When the surface reaction CH3CH2OH(ads) → CH3CH2O(ads) + H(ads) on Cp-covered Ru(0001) (1.9 Cp nm⁻²) (1.59 nm² surface supercell) is calculated with optB88-vdW//rev-vdW-DF2 (remark: the same calculation in rev-vdW-DF2 missed its lab check on clean surfaces' barriers), the activation barrier from the adsorbed reactant is 0.57 eV and the reverse activation barrier from the separately adsorbed products is 1.22 eV.